Computed values

SevenNet-0 (machine-learned potential) run on Rb2SrF2I2 (I4/mmm) (remark: without LO-TO splitting) finished: top zone-centre optical mode = 250 cm^-1
MACE-MPA-0 (machine-learned potential) run on AuCaMgSi2 (I-4m2, No. 119) (remark: without LO-TO splitting) finished: top zone-centre optical mode = 419 cm^-1